DFT results

| Compound | Space group | Functional | Δn(ω→0) in the IPA | Static refractive index in the independent-particle approximation |
|---|---|---|---|---|
| CdZnGe2As4 | I-4 | r2SCAN with independent particles and r2SCAN's gap, at long wavelengths | 0.102 | 3.87 |